## CuAuNiSn$_2$ [P3m1]
AM05 results
density of states within about 0.2 eV of the Fermi level: 0.312 states/eV per atom

## Zr$_2$TaGe$_6$ [C222]
AM05 results
density of states within about 0.2 eV of the Fermi level: 0.311 states/eV per atom

## TaPt$_6$Sn [P4/mmm]
optB88-vdW results
density of states within about 0.2 eV of the Fermi level: 0.567 states/eV per atom

## YPb$_3$ [Pm$\bar{3}$m]
r2SCAN meta-GGA results
remark: doubtful
density of states within about 0.2 eV of the Fermi level: 0.516 states/eV per atom
mean Fermi velocity: 6.388 10⁵ m/s

## CuV$_2$S$_6$ [C2/m]
MS0 results
remark: doubtful
density of states within about 0.2 eV of the Fermi level: 0.416 states/eV per atom

## Mo$_3$Co$_2$NiSi$_3$ [P3m1], -2% uniaxial strain parallel to [1$\bar{1}$00]
mBEEF results
density of states within about 0.2 eV of the Fermi level: 0.540 states/eV per atom

## Hf$_4$NbC$_4$ [I4/m]
DFT-LDA results
density of states within about 0.2 eV of the Fermi level: 0.427 states/eV per atom

## Fe$_5$Ir [Cmmm], at 7.5 GPa
r2SCAN meta-GGA results
density of states within about 0.2 eV of the Fermi level: 0.473 states/eV per atom
spin polarisation near the Fermi level: -26.20 %
largest spin moment on one atom: 2.814 μB

## Sr$_2$ZrTaO$_6$ [Fm$\bar{3}$m]
r2SCAN meta-GGA results
density of states within about 0.2 eV of the Fermi level: 0.197 states/eV per atom

## ZrNiSi [P$\bar{6}$2m], keeping the ZrRuSi lattice
HSE06 hybrid DFT results
density of states within about 0.2 eV of the Fermi level: 0.202 states/eV per atom

## SbInPAs [R3m], at 1 GPa
LDA+SOC results
density of states within about 0.2 eV of the Fermi level: 0.199 states/eV per atom
mean Fermi velocity: 4.557 10⁵ m/s

## BaLa$_2$Ir [R$\bar{3}$m], (0001) plane strained biaxially by -0.5%
AM05 results
density of states within about 0.2 eV of the Fermi level: 0.910 states/eV per atom

## Nd$_2$Ir$_3$RhGe$_4$ [P$\bar{4}$m2], at 5 GPa
r2SCAN meta-GGA results
density of states within about 0.2 eV of the Fermi level: 0.493 states/eV per atom

## HgCu$_7$ [Fm$\bar{3}$m]
OFR2 results
density of states within about 0.2 eV of the Fermi level: 0.309 states/eV per atom

## Pt3Ag7 [C2/m]
DFT (PBEsol) results
density of states within about 0.2 eV of the Fermi level: 0.385 states/eV per atom

## PbGeSi$_3$ [Imm2], keeping the SnGeSi$_3$ lattice
WC results
density of states within about 0.2 eV of the Fermi level: 0.038 states/eV per atom